Simulation summary

Crystal  Functional  Remark  Volumetric mass density [g/cm^3]  E-modulus [GPa]  Mean cation coordination number  Mean bond length [Å]  Formation energy per atom [eV atom⁻¹]
a-Si$_{29.3}$Al$_{7.4}$B$_{2.3}$O$_{36.6}$N$_{24.4}$  r²SCAN+rVV10  a learned potential made the glass  2.728  137  3.97  1.699  -2.12
amorphous In50Ga31W19 oxide  r²SCAN+rVV10  a learned potential made the glass  6.410  88.8  5.19  2.024  -1.96